r2SCAN with semicore states predicts that an O atom (bonded to 3 In and 1 Ga at 1.89 to 2.50 Å) in amorphous In-Ga-Zn oxide (In:Ga:Zn = 3:2:1) (defect-free, quenched sample 6) (remark: such values missed their lab check; a learned potential made the glass; the sign means little, as η is near 1) has a C_Q (e²qQ/h) of ¹⁷O of 2.89 MHz.
HSE06 on r2SCAN geometries predicts that an O atom (bonded to 1 In, 1 Ga and 1 Zn; 3.53 Å from the defect) at an O vacancy holding two H (charge +2; as one H on metal and a hydroxyl; the missing O was bonded to 1 In, 1 Ga and 2 Zn; nearest metals Zn at 1.9 Å, Zn at 2.0 Å, Ga at 2.2 Å, In at 2.4 Å and Ga at 3.5 Å) in amorphous InGaZnO_x (In/Ga/Zn molar ratio 1/4/1) (remark: such values missed their lab check; a learned potential made the glass; the structure isn't a minimum in HSE06) has a C_Q (e²qQ/h) of ¹⁷O of 5.81 MHz.
r²SCAN predicts that an O atom (bonded to 1 In and 2 Ga; 2.80 Å from the defect) at an O vacancy with two H 4.0 and 5.8 Å away (charge +2; as one H on metal and a hydroxyl; the missing O was bonded to 3 Ga; the metals nearest to the vacant site are Ga at 2.1 Å, Ga at 2.2 Å, Ga at 2.6 Å, Ga at 2.8 Å and Ga at 3.0 Å) in amorphous In-Ga-O with In:Ga = 1:5 (remark: such values missed their lab check; a learned potential made the glass; includes a lasting rearrangement of the glass) has a C_Q (e²qQ/h) of ¹⁷O of 6.01 MHz and an asymmetry parameter η of the electric field gradient tensor of 0.34.
HSE06 on r2SCAN geometries gives an O atom (bonded to 4 In; to 3 In without the defect; 3.44 Å from the defect) at an O vacancy holding one H (charge -1; as H on metal; the missing O was bonded to 3 In and 1 Zn; nearest metals In at 2.1 Å, In at 2.1 Å, Zn at 2.2 Å, In at 2.6 Å and Zn at 3.7 Å) in amorphous In-Ga-Zn oxide (In:Ga:Zn = 10:1:1) (remark: such values missed their lab check; a learned potential made the glass; it may ionize in a larger cell; metals trap two of the electrons, and in HSE06 such forms are almost never as stable as charge +1) a C_Q (e²qQ/h) of ¹⁷O of 4.58 MHz.
LAK on r2SCAN geometries predicts that an O atom (bonded to 3 In and 2 Zn at 2.06 to 2.29 Å) in amorphous In-Zn-O with In:Zn = 1:1 (pristine structure from quench run 6) (remark: such values missed their lab check; a learned potential made the glass) has a C_Q (e²qQ/h) of ¹⁷O of 1.06 MHz.
r2SCAN with semicore states gives an O atom (bonded to 3 Ga at 1.84 to 2.01 Å) (the lower in coupling of 2 such) in amorphous Ga-Zn-O with Ga:Zn = 5:1 (pristine structure from quench run 8) (remark: such values missed their lab check; a learned potential made the glass) a C_Q (e²qQ/h) of ¹⁷O of 3.68 MHz.
LAK on r2SCAN geometries predicts that an O atom (bonded to 2 In and 1 Ga at 1.86 to 2.15 Å) in amorphous InGaZnO_x (In/Ga/Zn molar ratio 1/3/2) (pristine structure from quench run 8) (remark: such values missed their lab check; a learned potential made the glass) has a C_Q (e²qQ/h) of ¹⁷O of 4.38 MHz.
HSE06 on r2SCAN geometries gives an O atom (bonded to 2 In and 1 Zn; 2.81 Å from the defect) at an O vacancy with one H 2.8 Å away (charge -1; as H on metal; the missing O was bonded to 3 In; the metals nearest to the vacant site are In at 1.9 Å, In at 2.0 Å, In at 2.5 Å, In at 3.1 Å and In at 3.2 Å) in amorphous In-Ga-Zn oxide (In:Ga:Zn = 4:2:3) (remark: such values missed their lab check; a learned potential made the glass; metals trap two of the electrons, and in HSE06 such forms are almost never as stable as charge +1) a C_Q (e²qQ/h) of ¹⁷O of 5.43 MHz.